Simulation summary

Formula; Space group; Case; Functional; Remark; Direction-averaged hole mass mh (harmonic mean) [mₑ]
LuTlSSe; R3m; -; DFT-PBE; -; 0.302
trigonal LiBS₂; P3m1; ε_[0001] = +1%, uniaxial; DFT-PBEsol; -; 0.884
BaSrHf2O6; Fm-3m; -; DFT-PBEsol; doubtful; 1.205
rhombohedral Pb₂HfZrO₆; R3m; ε_[112̄0] = +0.5%, uniaxial; DFT-PBEsol; doubtful; 0.827